Simulation summary

Nb₅Al₃ in Cmmm, #65, constrained to the Nb₅In₃ lattice / GGA-PBEsol (remark: without LO-TO splitting) / top optical phonon 270 cm-1
AgZnVSO₃ in P1, #1 / r2SCANh / volume 16.9 Å³/atom
MnCoB in Ima2, #46 / AM05 (remark: doubtful: the cell and its end members may not have kept one structure) / energy of mixing from Mn2B and Co2B in the I4/mcm structure 44.09 meV/atom
ScIn₂Te₂S₂ in Cm, #8 / TM (remark: doubtful: it includes the strain energy of another functional's geometry) / energy of mixing from Sc3Te2S2 and In3Te2S2 in the C2/m structure 45.26 meV/atom
Mn₃ZnS₂Te₂ in Pm, #6, under +1.2% shear between [001] and [010] / GGA-PBEsol / highest zone-centre vibration of the computed cell 337.2 cm⁻¹ / largest spin moment on one atom 4.010 μB / energy relative to the unstrained cell 0.068 meV/atom / shear stress 0.080 GPa
CaAg₂Sn in Fm3̄m, #225 / r2SCAN+rVV10 / volume 21.1 Å³/atom
D022 NbAl3 in I4/mmm, -2.4% biaxial strain in the (110) plane / r2SCAN+D3(BJ) / volume 14.9 Å³/atom
Cd₃S₂Se in Cmc2₁, #36 / r²SCAN / volume 26.5 Å³/atom